{"formula": "KBr2", "sg": "C2/m, #12", "case": "+4.5% biaxial strain in (100), no Poisson relaxation", "xc": "DFT (PBEsol)", "energy relative to the unstrained cell [meV/atom]": 11.11, "mean in-plane stress, positive in tension [GPa]": 0.911}